DFT results

We ran M06 on Sc2S2Se in Immm (+1% uniaxial strain along [001]) and found that its calculated minimum vertical band gap is 3.256 eV.